Computed values

| formula | symmetry | theory | result |
|---|---|---|---|
| perovskite CdVO3 | Pnma | r²SCAN+U | electron effective mass along a 0.66 m_e; electron effective mass along the c axis 1.2 m_e; effective electron mass in the b direction 9.4 m_e |
| BeGe2Na2O6 | Fdd2, #43 | DFT-r2SCAN | effective electron mass in the b direction 0.45 m_e; electron effective mass along the c axis 0.46 m_e; electron effective mass along a 0.47 m_e |
| B2Ni7Sr3 | R-3m, #166 | DFT-r2SCAN | theoretical E_g 0.00 eV |
| AsHgP | P-1, #2 | r²SCAN+rVV10 | average volume of mercury atoms by Bader partitioning 26.6 Å³; average volume of arsenic atoms by Bader partitioning 21.3 Å³; average volume of phosphorus atoms by Bader partitioning 20.0 Å³ |